According to r2SCAN+U, NiMoF6 (space group R-3) has a rms displacement along one axis at 298 K (Ni) of 0.088 Å, a rms displacement along one axis at 298 K (Mo) of 0.081 Å and a rms displacement along one axis at 298 K (F) of 0.117 Å. According to r2SCAN+rVV10, CuSbS3 (space group R-3) has a rms displacement along one axis at 298 K (Cu) of 0.122 Å, a rms displacement along one axis at 298 K (Sb) of 0.105 Å and a rms displacement along one axis at 298 K (S) of 0.109 Å. According to r2SCAN, KLiSi2O5 (space group P21) has a rms displacement along one axis at 298 K (K) of 0.148 Å, a rms displacement along one axis at 298 K (Li) of 0.109 Å, a rms displacement along one axis at 298 K (Si) of 0.081 Å and a rms displacement along one axis at 298 K (O) of 0.106 Å. According to r2SCAN, ScNb3(PO4)6 (space group R3) has a rms displacement along one axis at 298 K (Sc) of 0.075 Å, a rms displacement along one axis at 298 K (Nb) of 0.065 Å, a rms displacement along one axis at 298 K (P) of 0.074 Å and a rms displacement along one axis at 298 K (O) of 0.114 Å. According to r2SCAN+U, MgFeP2O7 (space group P-1) has a rms displacement along one axis at 298 K (Mg) of 0.088 Å, a rms displacement along one axis at 298 K (Fe) of 0.088 Å, a rms displacement along one axis at 298 K (P) of 0.072 Å and a rms displacement along one axis at 298 K (O) of 0.093 Å. At the r2SCAN level, RbMgBO3 (space group P213) shows a rms displacement along one axis at 298 K (Rb) of 0.112 Å, a rms displacement along one axis at 298 K (Mg) of 0.091 Å, a rms displacement along one axis at 298 K (B) of 0.088 Å and a rms displacement along one axis at 298 K (O) of 0.103 Å. According to r2SCAN, CuTi2O5 (space group C2/c) has a rms displacement along one axis at 298 K (Cu) of 0.074 Å, a rms displacement along one axis at 298 K (Ti) of 0.070 Å and a rms displacement along one axis at 298 K (O) of 0.080 Å. According to r2SCAN, AlSiP3 (space group Pnma) has a rms displacement along one axis at 298 K (Al) of 0.086 Å, a rms displacement along one axis at 298 K (Si) of 0.074 Å and a rms displacement along one axis at 298 K (P) of 0.072 Å. At the r2SCAN level, Hf2Pd2GaSb (space group I-42d) shows a rms displacement along one axis at 298 K (Hf) of 0.067 Å, a rms displacement along one axis at 298 K (Pd) of 0.070 Å, a rms displacement along one axis at 298 K (Ga) of 0.077 Å and a rms displacement along one axis at 298 K (Sb) of 0.068 Å. At the r2SCAN+rVV10 level, Y3In3TiTe8 (space group R-3m) shows a rms displacement along one axis at 298 K (Y) of 0.105 Å, a rms displacement along one axis at 298 K (In) of 0.143 Å, a rms displacement along one axis at 298 K (Ti) of 0.113 Å and a rms displacement along one axis at 298 K (Te) of 0.107 Å. At the r2SCAN level, benitoite-type BaZrSi3O9 shows a rms displacement along one axis at 298 K (Ba) of 0.111 Å, a rms displacement along one axis at 298 K (Zr) of 0.069 Å, a rms displacement along one axis at 298 K (Si) of 0.069 Å and a rms displacement along one axis at 298 K (O) of 0.096 Å. According to r2SCAN, BaFeN2 (space group C2/c) has a rms displacement along one axis at 298 K (Ba) of 0.115 Å, a rms displacement along one axis at 298 K (Fe) of 0.085 Å and a rms displacement along one axis at 298 K (N) of 0.105 Å. According to r2SCAN, MgCuP (space group Pnma) has a rms displacement along one axis at 298 K (Mg) of 0.094 Å, a rms displacement along one axis at 298 K (Cu) of 0.105 Å and a rms displacement along one axis at 298 K (P) of 0.077 Å. At the r2SCAN level, SrGe2O5 (space group Cmce) shows a rms displacement along one axis at 298 K (Sr) of 0.091 Å, a rms displacement along one axis at 298 K (Ge) of 0.061 Å and a rms displacement along one axis at 298 K (O) of 0.082 Å. At the r2SCAN level, BaPtSn3 (space group I4mm) shows a rms displacement along one axis at 298 K (Ba) of 0.104 Å, a rms displacement along one axis at 298 K (Pt) of 0.090 Å and a rms displacement along one axis at 298 K (Sn) of 0.095 Å. According to r2SCAN, tetragonal YC2 (space group I4/mmm) has a rms displacement along one axis at 298 K (Y) of 0.082 Å and a rms displacement along one axis at 298 K (C) of 0.086 Å. According to r2SCAN, Ca3In2P4 (space group Pnnm) has a rms displacement along one axis at 298 K (Ca) of 0.109 Å, a rms displacement along one axis at 298 K (In) of 0.091 Å and a rms displacement along one axis at 298 K (P) of 0.093 Å. According to r2SCAN, GeO2 (space group Pna21) has a rms displacement along one axis at 298 K (Ge) of 0.096 Å and a rms displacement along one axis at 298 K (O) of 0.123 Å. At the r2SCAN level, black sodalite (Na4Al3Si3O12) shows a rms displacement along one axis at 298 K (Na) of 0.138 Å, a rms displacement along one axis at 298 K (Al) of 0.079 Å, a rms displacement along one axis at 298 K (Si) of 0.076 Å and a rms displacement along one axis at 298 K (O) of 0.102 Å. According to r2SCAN+rVV10, AuSbTe (space group C2/c) has a rms displacement along one axis at 298 K (Au) of 0.110 Å, a rms displacement along one axis at 298 K (Sb) of 0.106 Å and a rms displacement along one axis at 298 K (Te) of 0.102 Å. At the r2SCAN level, MnNiAs (space group P-62m) shows a rms displacement along one axis at 298 K (Mn) of 0.090 Å, a rms displacement along one axis at 298 K (Ni) of 0.092 Å and a rms displacement along one axis at 298 K (As) of 0.079 Å. At the r2SCAN+U level, ScWF6 (space group R-3) shows a rms displacement along one axis at 298 K (Sc) of 0.088 Å, a rms displacement along one axis at 298 K (W) of 0.083 Å and a rms displacement along one axis at 298 K (F) of 0.132 Å. At the r2SCAN level, CeMgNi4 (space group F-43m) shows a rms displacement along one axis at 298 K (Ce) of 0.080 Å, a rms displacement along one axis at 298 K (Mg) of 0.097 Å and a rms displacement along one axis at 298 K (Ni) of 0.082 Å. At the r2SCAN level, Y3(BO3)S3 (space group P-1) shows a rms displacement along one axis at 298 K (Y) of 0.077 Å, a rms displacement along one axis at 298 K (B) of 0.078 Å, a rms displacement along one axis at 298 K (O) of 0.092 Å and a rms displacement along one axis at 298 K (S) of 0.080 Å. According to r2SCAN+rVV10, Zn4(P2S6)3 (space group C2/m) has a rms displacement along one axis at 298 K (Zn) of 0.136 Å, a rms displacement along one axis at 298 K (P) of 0.119 Å and a rms displacement along one axis at 298 K (S) of 0.141 Å. According to r2SCAN+rVV10, Ba2LuInSe5 (space group Cmc21) has a rms displacement along one axis at 298 K (Ba) of 0.107 Å, a rms displacement along one axis at 298 K (Lu) of 0.098 Å, a rms displacement along one axis at 298 K (In) of 0.114 Å and a rms displacement along one axis at 298 K (Se) of 0.105 Å. According to r2SCAN, LaMg3 (space group Fm-3m) has a rms displacement along one axis at 298 K (La) of 0.104 Å and a rms displacement along one axis at 298 K (Mg) of 0.118 Å. According to r2SCAN, MnPd2 (space group Pnma) has a rms displacement along one axis at 298 K (Mn) of 0.081 Å and a rms displacement along one axis at 298 K (Pd) of 0.076 Å. At the r2SCAN level, GaSb3(PO4)6 (space group R3) shows a rms displacement along one axis at 298 K (Ga) of 0.068 Å, a rms displacement along one axis at 298 K (Sb) of 0.060 Å, a rms displacement along one axis at 298 K (P) of 0.066 Å and a rms displacement along one axis at 298 K (O) of 0.098 Å. According to r2SCAN+U, Mg2ZnMnO4 (space group I-42m) has a rms displacement along one axis at 298 K (Mg) of 0.079 Å, a rms displacement along one axis at 298 K (Zn) of 0.083 Å, a rms displacement along one axis at 298 K (Mn) of 0.085 Å and a rms displacement along one axis at 298 K (O) of 0.082 Å. At the r2SCAN level, NdS2 (space group P21/c) shows a rms displacement along one axis at 298 K (Nd) of 0.082 Å and a rms displacement along one axis at 298 K (S) of 0.089 Å. At the r2SCAN+rVV10 level, Ba3Pb2Cl10 (space group R-3m) shows a rms displacement along one axis at 298 K (Ba) of 0.116 Å, a rms displacement along one axis at 298 K (Pb) of 0.171 Å and a rms displacement along one axis at 298 K (Cl) of 0.131 Å.